Compound & Symmetry & Theory & Result \\
\hline
SrAl₂Te₄ & I422, No. 97 & r2SCAN+rVV10 & me* (DOS) 0.30 m0; effective conduction band density of states (300 K) 4.1e+18 cm^-3; energy distance from the lowest conduction band to the next 1.49 eV; hole effective mass mh* 0.58 m0; hole density-of-states effective mass 1.3 m0; effective DOS Nv (T = 300 K) 3.6e+19 cm^-3 \\
C₅H₆N₂O₂S & P1̄, No. 2 & r2SCAN+rVV10 & me* (DOS) 4.6 m0; effective conduction band density of states (300 K) 2.5e+20 cm^-3; energy distance from the lowest conduction band to the next 0.07 eV; hole effective mass mh* 3.2 m0; hole density-of-states effective mass 5.4 m0; effective DOS Nv (T = 300 K) 3.1e+20 cm^-3 \\
KAg₂SnF₈ & P2/m, No. 10 & r2SCAN meta-GGA & me* (DOS) 21 m0; effective conduction band density of states (300 K) 2.4e+21 cm^-3; E(next same-spin CB) − E(lowest CB) 2.16 eV; hole effective mass mh* 21 m0; hole density-of-states effective mass 16 m0; effective DOS Nv (T = 300 K) 1.6e+21 cm^-3 \\
PtSiP & Pbca, No. 61 & r2SCAN meta-GGA & me* (DOS) 1.6 m0; effective conduction band density of states (300 K) 4.9e+19 cm^-3; energy distance from the lowest conduction band to the next 0.07 eV; hole effective mass mh* 0.24 m0; hole density-of-states effective mass 0.29 m0; effective DOS Nv (T = 300 K) 3.9e+18 cm^-3 \\
K₃U₄O₁₂ & R3̄m, No. 166 & r2SCAN+U & me* (DOS) 25 m0; effective conduction band density of states (300 K) 3.2e+21 cm^-3; E(next same-spin CB) − E(lowest CB) 0.04 eV; hole density-of-states effective mass 48 m0; effective DOS Nv (T = 300 K) 8.4e+21 cm^-3; E(VB) − E(VB−1) in the spin channel of the valence-band maximum 0.00 eV \\
kamchatkite (KCu₃O(SO₄)₂Cl) & Pnma, No. 62 & r2SCAN meta-GGA & me* (DOS) 7.5 m0; effective conduction band density of states (300 K) 5.2e+20 cm^-3; E(next same-spin CB) − E(lowest CB) 0.00 eV; hole effective mass mh* 22 m0; hole density-of-states effective mass 11 m0; effective DOS Nv (T = 300 K) 8.9e+20 cm^-3 \\
Ba₃GdFe₂O₉ & P3m1, No. 156 & r2SCAN+U & me* (DOS) 5.5 m0; effective conduction band density of states (300 K) 3.3e+20 cm^-3; E(next same-spin CB) − E(lowest CB) 0.04 eV; energy offset to the CBM of the other spin channel 0.20 eV; hole effective mass mh* 2.7 m0; hole density-of-states effective mass 5.6 m0 \\
RbLiPaSe₃ & Cmcm, No. 63 & r2SCAN+rVV10 & me* (DOS) 10 m0; effective conduction band density of states (300 K) 8.3e+20 cm^-3; E(next same-spin CB) − E(lowest CB) 0.00 eV; hole density-of-states effective mass 28 m0; effective DOS Nv (T = 300 K) 3.6e+21 cm^-3; E(VB) − E(VB−1) in the spin channel of the valence-band maximum 0.00 eV \\